[ωB97M-V//ωB97X-D3(BJ)] cleavage of the CF3–CH2F bond in gas-phase CH2FCF3, parent molecule: 1,1,1,2-tetrafluoroethane (remark: not checked against measurements): bond dissociation energy at 0 K = 4.20 eV
[transition-state theory on HSE06-D3(BJ)//r2SCAN+rVV10] Cl-covered Si(001)-2×1, reaction Si2H6(g) + Cl* → SiH3* + SiH3Cl(g) (exchange with a surface group; the two bonds swap partners) at a surface Ge atom next to Ge, 2.36 nm² cell (remark: not checked against measurements): log10 of the rate of crossing the barrier in s⁻¹ (from the gas at 1 Torr, per free site, 400 °C) = -12.3, log10 of the rate of crossing the barrier in s⁻¹ (from the gas at 1 Torr, per free site, 600 °C) = -9.0, log10 of the rate of crossing the barrier in s⁻¹ (from the gas at 1 Torr, per free site, 800 °C) = -7.0, log10 of the rate of crossing the barrier in s⁻¹ (from the gas at 1 Torr, per free site, 1000 °C) = -5.5, log10 of the rate constant of crossing the barrier in s⁻¹ (from the adsorbed state, 400 °C) = -4.5, log10 of the rate constant of crossing the barrier in s⁻¹ (from the adsorbed state, 600 °C) = -1.0
[HSE06 on r2SCAN geometries] amorphous In-Zn oxide (In:Zn = 1:3), In atom (bonded to 6 O; 3.91 Å from the defect) at an O vacancy (charge +2; the missing O was bonded to 1 In and 4 Zn; nearest metals Zn at 2.0 Å, Zn at 2.0 Å, In at 2.3 Å, Zn at 2.8 Å and Zn at 2.9 Å) (remark: such values missed their lab check, which had only other elements; a learned potential made the glass): quadrupole coupling C_Q of ¹¹⁵In = -96 MHz
[RPBE//rev-vdW-DF2] cyclo[C(CHCH3)CHCHCHCH](ads) → CH3CHC(CH)CHCHCH(ads) on the Si-terminated (111) surface of CoSi2: activation barrier from the adsorbed reactant = 1.07 eV, energy of the transition state relative to the gas-phase reactant = 0.84 eV
[DD-PBE0 on HSE06 geometries] cubic In2O3, complex of the oxygen self-interstitial and a silicon-on-indium substitution (O_i–Si_In), +2 charge state, spin-1/2, at the In site with 6 O neighbors at an average distance of 2.19 Å, near-C1 symmetry: net spin on all the In atoms = 0.00 electrons, net spin on all the O atoms = 1.01 electrons, net spin on all the Si atoms = -0.01 electrons
[transition-state theory on optB88-vdW//r2SCAN+rVV10] Ru (0001), bare, reaction Mo(MeCp)(CO)2(NO) → Mo(MeCp)(CO)(NO)* + CO* (Mo(MeCp)(CO)2(NO) = dicarbonyl(methylcyclopentadienyl)(nitrosyl)molybdenum), 1.01 nm² supercell, gas pressure 10 Pa (remark: r2SCAN+rVV10 missed its lab check on sticking probabilities; a structure isn't fully relaxed): log10 of the net rate per site in s⁻¹, ignoring competing reactions (150 °C) = 4.2, log10 of the net rate per site in s⁻¹, ignoring competing reactions (250 °C) = 4.2, log10 of the net rate per site in s⁻¹, ignoring competing reactions (350 °C) = 4.1, log10 of the net rate per site in s⁻¹, ignoring competing reactions (450 °C) = 4.0
[HSE06 hybrid DFT] Ge, complex of the hydrogen interstitial and substitutional tin (H_i–Sn_Ge), total magnetic moment 1 μB for q = 0 and 0 μB for q = -1 (remark: one charge is never the lowest (negative U); such energies were too low in their lab check): vertical emission energy if radiative (electron capture at charge 0) = 0.45 eV, vertical photoionization energy (electron release from charge -1) = 0.66 eV, vertical emission energy if radiative (hole capture at charge -1) = 0.14 eV, vertical photoionization energy (hole release from charge 0) = 0.34 eV
[LAK on r2SCAN geometries] titanium-doped P6₃mc ZnO with 2.08% substitution on the zinc sublattice (8.8×10²⁰ dopant atoms/cm³), neutral dopants arranged periodically, fixed undoped r2SCAN cell, without spin-orbit interaction (remark: not checked against measurements): mean energy of the lowest Ti d level in the conduction band (above the valence band edge) = 3.06 eV, bottom of the lowest Ti d level in the conduction band (above the valence band edge) = 3.00 eV, top of the lowest Ti d level in the conduction band (above the valence band edge) = 3.07 eV, filling of the lowest Ti d level in the conduction band = 1 %, share on Ti of the lowest Ti d level in the conduction band = 80 %
[CCSD(T)//ωB97X-D3(BJ)] gas-phase ion-pair formation e⁻ + ZnEt(OEt) → ZnEt⁺ + OEt⁻ + e⁻ (remark: not checked against measurements): thermochemical threshold energy at 0 K = 9.18 eV
[transition-state theory on HSE06-D3(BJ)//r2SCAN+rVV10] bare Si(001)-2×1, reaction NH3(g) → NH2* + H* (dissociative adsorption) at facing atoms of two dimer rows (bare Si and bare Si), calculated in a cell of 2.36 square nanometers (remark: r2SCAN+rVV10 missed its lab check on barriers; its electronic state is in doubt; the path was followed in a higher electronic state): log10 of the rate constant of crossing the barrier in s⁻¹ (from the adsorbed state, 1000 °C) = 7.7
[r2SCAN with half a core hole] amorphous In-Ga-Zn oxide (In:Ga:Zn = 3:1:2), O atom (of a hydroxyl; neighbours Zn at 2.01 Å (which has 5 O), Zn at 2.04 Å (4 O), Zn at 2.08 Å (5 O); H at 1.007 Å; 1.01 Å from the defect) at interstitial H (charge +1; as a hydroxyl; nearest metals Zn at 2.3 Å, Zn at 2.3 Å, Zn at 2.5 Å, In at 2.6 Å and In at 2.7 Å) (remark: such values missed their lab check; a learned potential made the glass): shift of the onset of the O K-edge absorption (relative to the same atom without the defect) = 1.71 eV, shift of the centroid of the O K-edge absorption (relative to the same atom without the defect) = 1.24 eV
[r2SCAN+rVV10] vacuum-separated Hf0.5Zr0.5O2 (100) slab containing 6 cation layers and constructed from the monoclinic structure (space group P21/c), Hf/Zr alternating plane by plane, after adsorption of 1 HF per side per 27 Å² cell (remark: not checked against measurements): mean cation Bader charge in cation layer 1 (counted from the surface, mean of both faces) = 2.64 e, mean cation Bader charge in cation layer 2 (counted from the surface, mean of both faces) = 2.66 e, mean cation Bader charge in cation layer 3 (counted from the surface, mean of both faces) = 2.66 e